Calculated properties

According to DFT-LDA, V3AgCu [I4mm, tetragonal] has a ΔHf of 0.09 eV per atom.

According to optB88-vdW, ordered Hf0.75Zr1.25S [Cm, monoclinic] (remark: doubtful: it includes the strain energy of another functional's geometry) has a ΔHf of -1.17 eV per atom.

According to GGA-PBEsol, CoRh3As4 [Pm, monoclinic] has a ΔHf of -0.46 eV per atom.

At the MS-PBEl level, Hf2GeN4 [I-42d, tetragonal] shows a ΔHf of -0.97 eV per atom.

According to HSE, Mo2PtAg [Pmm2, orthorhombic] (remark: doubtful: it includes the strain energy of another functional's geometry) has a ΔHf of 0.17 eV per atom.

According to LAK, La3As2O [Immm] (remark: doubtful: it includes the strain energy of another functional's geometry) has a ΔHf of -2.05 eV per atom.

According to DFT-LDA, ZnGa3Al4 [Imm2] (remark: doubtful: it includes the strain energy of another functional's geometry) has a ΔHf of 0.06 eV per atom.

At the HSE level, Fr2KAsH2F4 [I4/mmm, tetragonal] shows a ΔHf of -1.63 eV per atom.